Q: What does HISS give for interstitial B in monoclinic HfO2 (space group P21/c) (net spin 0 μB at charge +1 and 1 μB at charge 0) (remark: one charge is never the lowest (negative U); from an extrapolated curve; such values missed their lab check)?
A: The Franck–Condon shift dFC in charge state 0, from the geometry of charge state +1 is 1.15 eV and the Huang–Rhys factor for lattice relaxation after the charge-state change +1 → 0, evaluated in charge state 0 is 26.

Q: What does r²SCAN give for Au incorporated on the Si sublattice (Au_Si) in beta-Si3N4 (total magnetization (μB): 1 for q = -2, 0 for q = -3) (remark: such values missed their lab check)?
A: The Franck–Condon shift dFC in charge state -2, from the geometry of charge state -3 is 0.96 eV, the Huang–Rhys factor for lattice relaxation after the charge-state change -3 → -2, evaluated in charge state -2 is 47, the ħω_eff, charge state q = -2, along the -2/-3 configuration coordinate is 17 meV, the Franck–Condon shift dFC in charge state -3, from the geometry of charge state -2 is 0.90 eV, the Huang–Rhys factor for lattice relaxation after the charge-state change -2 → -3, evaluated in charge state -3 is 40 and the ħω_eff, charge state q = -3, along the -2/-3 configuration coordinate is 18 meV.